Simulation summary

crystal; symmetry; functional; absorption cross section per particle volume (C_abs/V) for a small sphere immersed in water, 400 to 700 nm [μm²/μm³]; absorption cross section per particle volume (C_abs/V) for a small sphere immersed in water, 700 to 1350 nm [μm²/μm³]
SrMg3Pt2; C2/m, monoclinic; r2SCAN; 28; 4.8
BaCu3Zn2; Cmcm, orthorhombic; r2SCAN; 24; 4.1
Hf2Nb2Ru; I4/mmm, tetragonal; r2SCAN; 12; 4.9
Sc5O5N; C2/m; r2SCAN; 32; 22
TmCu4Al8; I4/mmm, tetragonal; r2SCAN; 8.8; 3.2
MgAg3Ga2; Cmmm, orthorhombic; r2SCAN; 13; 2.8
HfTi2Mn; Immm; r2SCAN; 9.8; 4.0
Ti3Zn; Pm-3n, cubic; r2SCAN; 17; 3.5
Cu2Au3Zn4; Immm; r2SCAN; 22; 1.4
CaY4Sb5; Immm; r2SCAN+rVV10; 14; 8.4
CuTa4Te4Se4; F-43m, cubic; r2SCAN; 8.0; 9.8
Ag2MgAsSe4; I-4; r2SCAN+rVV10; 9.3; 4.2
Ti5Re4Rh; P4/mmm, tetragonal; r2SCAN; 11; 5.1
ScCu8; I4/mmm, tetragonal; r2SCAN; 21; 3.8
Sc4Ga2S; C2/m; r2SCAN; 21; 6.9
MoPt3; P4/mmm; r2SCAN; 9.2; 2.7
CaZrCu2; P4/mmm, tetragonal; r2SCAN; 23; 8.1
Y4Ga2N; I4/mmm, tetragonal; r2SCAN; 19; 4.8
La2BiTe; R-3m, rhombohedral; r2SCAN+rVV10; 11; 13
Y4CuTeSe2; P2/m, monoclinic; r2SCAN+rVV10; 24; 11
ScMgRh; I4mm, tetragonal; r2SCAN; 18; 6.4
CsCl-type ThSb; -; r2SCAN+rVV10; 9.0; 4.7
TaNb2Ru; P4/mmm, tetragonal; r2SCAN; 10; 2.9
Sr2PdZn2; Amm2; r2SCAN; 32; 7.2